* Na3Mg2SbO6 [#12]: r2SCAN+rVV10 volume 10.9 Å3/atom
* Ag2GaBS4 [#82]: DFT-HSE06 volume 18.9 Å3/atom